Computed values

r²SCAN predicts that Cu3AsO4 (P-43m, cubic) has an unscreened plasma energy of the conduction electrons of 1.51 eV, a lowest plasmon excitation energy of 14.78 eV, a solar absorptance of an opaque sample of 80 %, a visible light transmission (VLT) through a 10 nm film of 71 % and an average imaginary part of the interband relative permittivity (800–2500 nm) of 4.7.

r²SCAN gives sodium zinc oxide (Na2Zn2O3) (P21/c, monoclinic) a calculated minimum vertical gap between the valence and conduction bands of 1.57 eV.